Crystal & Case & Theory & Remark & Log10 of the rate of crossing the barrier in s⁻¹ (from the gas at 1 Torr, per free site, 25 °C) & Log10 of the rate of crossing the barrier in s⁻¹ (from the gas at 1 Torr, per free site, 250 °C) & Log10 of the rate of crossing the barrier in s⁻¹ (from the gas at 1 Torr, per free site, 600 °C) \\
\hline
α-cristobalite SiO2(101) with 4.9 OCH3 per nm² & etch step (*O)3Si(OCH3) + HF(g) → (*O)2SiF(OCH3) + *OH (HF breaking the Si-O back bond), 1.63 nm² cell & transition-state theory on RPBE//r2SCAN+rVV10 & r2SCAN+rVV10 missed its lab check on barriers & -19.6 & -10.3 & -5.2 \\